{"formula": "rhombohedral CoNiCu₄", "sg": "R3̄m", "xc": "SevenNet-l3i5 (machine-learned potential)", "volume [Å³ per atom]": 13.5}
{"formula": "L12 Fe₃Ga", "case": "tungsten-on-gallium substitution, 1 in 8", "xc": "DFT-r2SCAN", "lattice constant a [Å]": 3.643, "mean distance from the doped site to its 12 nearest neighbours [Å]": 2.609, "change in volume per atom [%]": 0.331}
{"formula": "TlSe-type InGaTe₂", "xc": "r2SCANh", "calculated widest gap near the Fermi level [eV]": 0.419, "calculated gap between filled and empty levels [eV]": 0.419}
{"formula": "rhombohedral PdNiF₆ (112̄0) surface", "sg": "R3̄", "case": "9.8 Å film", "xc": "DFT-r2SCAN", "ionization potential [eV]": 8.65}